substitutional indium (In_Al) near the interface in an amorphous Al2O3-on-InGaZn4O7 stack, both layers amorphous, at a depth of 0.9 Å in amorphous Al2O3 from interface 2, 5-fold coordinated by O | r2SCAN meta-GGA (remark: one site in one model; shallow levels aren't counted) | stable charge across the gap of amorphous InGaZn4O7 0.00 e